Computed values

According to RPBE ΔSCF on r2SCAN+rVV10 geometries, an F atom (bonded to 2 Ru of the surface) of reacted CF2 (split into CF (on Ru) and F (on Ru)) on Ru(0001), with a quarter layer of O in hcp hollows (2×2) (coverage 0.99 per nm²) (remark: not checked against measurements; other products may be lower) has a F 1s CLS vs. C-bonded F in gas-phase CF2 (WF of the adsorbate-free surface added) of -7.47 eV.
According to PBEsol ΔSCF on r2SCAN geometries, a F–Hf defect pair (F_{O}–Hf_{Si}) in alpha-quartz SiO2 (charge +1, atom: F with 1 Si at 1.59 Å, part of the defect) (remark: such values missed their lab check, which had only other elements) has a F 1s XPS chemical shift vs. F on the O site (q = +1) of -3.15 eV.
At the PBEsol ΔSCF on r2SCAN+rVV10 geometries level, an F atom (bonded to Hf; accepting an H bond from O) of intact adsorbed HfF4 on amorphous HfO2 with 6.7 OH per nm² (coverage 0.84 per nm²) (remark: not checked against measurements; one small patch, and a learned potential made the glass) shows a F 1s core-level shift with respect to Hf-bound F in gaseous HfF4 of -3.30 eV.
According to PBEsol ΔSCF on r2SCAN+rVV10 geometries, an F atom (bonded to Si of the surface; one of 2 alike) of reacted F2 (split into 2 × F (on Si)) on H-terminated Si(111) (one H per top-layer Si atom) (adsorbed at an areal density of 0.87/nm²) (remark: not checked against measurements; other products may be lower) has a BE(F 1s) − BE(F 1s, F bonded to F in F2 gas) of -6.66 eV.